Simulation summary

Rb2MnHgCl6 (space group #225), (100) surface, 10.8-Å-thick slab; PBEsol (remark: not the ground state); surface energy per unit area: 0.21 J m-2
Sc5GeSe5 (space group C2/m), (100) surface, 17.1 Å film; HSE06; calculated band-gap energy: 0.00 eV